DFT results

crystal & symmetry & theory & computed monolayer E_g,dir − E_g [eV] & isolated-layer ionization energy IE (work function if metallic) [eV] & vacuum potential step across an isolated monolayer [eV] & computed band gap shift of the free-standing single layer relative to the bulk [eV] & areal magnetization of an isolated monolayer [μB per nm²] \\
\hline
BiSiSe3 & No. 148 & r²SCAN+rVV10 & 0.28 & 5.99 & 0.00 & 0.79 & 0 \\